Formula & Space group & System & Functional & Remark & Atomic volume [Å³/atom] \\
\hline
Cu$_{2}$ScGaS$_{4}$ & I$\bar{4}$, No. 82 & - & r2SCAN & - & 20 \\
Y$_{3}$ZrN$_{4}$ & Cmmm, No. 65 & - & PET-OMat-S (machine-learned potential) & - & 14 \\
GaZrCN & R3m, No. 160 & - & PBEsol & - & 12 \\
Pb2Mn2Y & I4/mmm & - & PBEsol & not the ground state & 21 \\
V$_{4}$CrFe & P4/mmm, No. 123 & - & SCAN+rVV10 & - & 12 \\
chalcopyrite ZnSnN$_{2}$ & I$\bar{4}$2d, No. 122 & at 5 GPa & LDA & - & 13 \\
SrNi$_{2}$Si$_{2}$ & I4/mmm, No. 139 & - & r2SCAN & - & 17 \\
InGa$_{2}$PSb$_{2}$ & I$\bar{4}$m2, No. 119 & - & r2SCAN & - & 28 \\
SrHN & I4mm, No. 107 & - & optB88-vdW & - & 15 \\
Hg$_{2}$GeSiAs$_{4}$ & I$\bar{4}$, No. 82 & +1% uniaxial strain along [001] & r2SCAN & - & 25 \\
HfPtZn & Cmcm, No. 63 & - & HSE03 & - & 17 \\
Ag$_{2}$HgSnS$_{2}$Se$_{2}$ & C2, No. 5 & - & MACE-MPA-0 (machine-learned potential) & - & 27 \\
Au$_{2}$InSi$_{3}$ & P$\bar{4}$m2, No. 115 & - & PBEsol & - & 19 \\
ScGe$_{2}$ & Cmcm, No. 63 & - & mBEEF & - & 18 \\
BaSiP$_{2}$O$_{8}$ & C2/m, No. 12 & -3% uniaxial strain along [010] & PET-OMAD-S+D3(BJ) (machine-learned potential) & - & 12 \\
zinc-blende BeSe & F-43m & -2.4% biaxial strain in the (111) plane & AM05 & - & 16 \\
ScLi$_{2}$Sb & P4/mmm, No. 123 & - & PBEsol & - & 19 \\
In$_{3}$GaPAs$_{3}$ & P3m1, No. 156 & - & MS-B86bl & - & 27 \\
CoSnCl$_{5}$F & P1, No. 1 & at 0.5 GPa & r2SCAN & - & 21 \\
MgIn$_{2}$ & Cmmm, No. 65 & - & PET-OMAD-S (machine-learned potential) & - & 24 \\
CdHgSe$_{2}$ & P4/mmm, No. 123 & - & HSE06 & - & 23 \\
Pt2FeZr & C2/m & - & HSE06 & - & 16 \\
MgSnSSe & C2/m & - & r²SCAN+rVV10+SOC & - & 23 \\
As2K3Na2Rb & No. 156 & -2% uniaxial strain along [11-20] & N12-SX & - & 32 \\